First-principles data

Fe₂MgCu₃O₈ (No. 166) | r2SCAN+U | volume: 10.2 Å³/atom